DFT results

crystal	space group	functional	adsorption energy of N by RPBE [eV]
rhombohedral FLa$_{4}$N$_{2}$ (0001) surface	R-3m	RPBE	-1.11